DFT results

1. monoclinic magnesium hafnium manganese nitride (Mg₃HfMn₂N₆) in C2/m, no. 12: SevenNet-l3i5 (machine-learned potential) (remark: not the ground state) elastic Debye temperature 605.3 K
2. Mg2CrCo3S8 in R-3m, Zn substituting for Co, 1 in 6: r²SCAN (remark: not the ground state) substitution energy 0.57 eV
3. rhombohedral titanium vanadium oxide (TiVO₃) in R32, no. 155, neutral O monovacancy (v_O) (site 1 of 2), 40-atom supercell: HSE06 (remark: not the ground state) density of states within about 0.4 eV of the Fermi level 0.040 states/eV per atom, spin polarisation near the Fermi level -62.83 %, net spin moment of the cell 16 μB, largest spin moment on one atom 2.021 μB
4. trigonal yttrium scandium gold germanide (YScAu₂Ge₂) in P3m1, no. 156, (112̄0) facet, 6.5 Å thin film: PBEsol computed band gap 0.00 eV